* a shorted capacitor of polar (Pca21) HfO2 (111) between Cr(111) electrodes, 6 cation planes thick, bcc Cr strained to fit the film, abrupt single-domain model, polarization counted from cubic fluorite, at the interface that the polarization points toward: r²SCAN+rVV10 (remark: not checked against measurements; the electrode is strained by up to 5.6%) O(film)–Cr(electrode) contacts per unit interface area 8.9 per nm², minimum O(film)–Cr(electrode) interatomic distance d_min 1.84 angstrom, mean separation of film O and electrode Cr atoms in contact across the interface 1.97 angstrom, Hf(film)–Cr(electrode) contacts per unit interface area 31.2 per nm², minimum Hf(film)–Cr(electrode) interatomic distance d_min 2.74 angstrom, mean separation of film Hf and electrode Cr atoms in contact across the interface 3.27 angstrom